compound  system  theory  remark  +1/0 trap level above the valence band edge of amorphous HfO2 [eV]  thermodynamic transition level (+1/0), energy below the conduction band minimum of amorphous HfO2 [eV]  +1/0 trap level above the valence band edge of amorphous SiO2 [eV]  thermodynamic transition level (+1/0), energy below the conduction band minimum of amorphous SiO2 [eV]
interstitial H atom in the vicinity of the a-HfO2/a-SiO2 interface  2.5 Å deep in the amorphous SiO2 measured from interface #2, number of bonds: 1 to O for charge +1 e, 1 to Si for charge -1 e  HSE06  one site in one model; a metastable level; includes a wider rearrangement of the stack; the H stays a proton, with its electrons on the stack's own atoms; this method missed its lab check  4.95  0.61  5.44  2.03